{"formula": "solid Re(C7H15O2)O3 (C7H15O2 has SMILES COC(C)(C)C(C)(C)[O-])", "case": "orthorhombic molecular crystal in Pbca with 8 formula units in the unit cell", "xc": "rev-vdW-DF2", "average rhenium–oxygen bond length [Å]": 1.888, "closest intermolecular O···H contact [Å]": 2.48, "shortest intermolecular H···H distance [Å]": 2.31, "closest intermolecular O···C contact [Å]": 3.24, "closest intermolecular Re···C contact [Å]": 4.09}